Calculated properties

When the reaction Pb (adatom) + As (top layer) → Pb (top layer) + As (adatom) (incorporation of an adatom) on clean Si(001)-2×1 whose outermost atomic layer is As (surface cell area 2.36 nm²) is calculated with RPBE//r2SCAN+rVV10 (remark: not checked against measurements), the incorporation energy ΔE (exothermic negative) is 1.10 eV.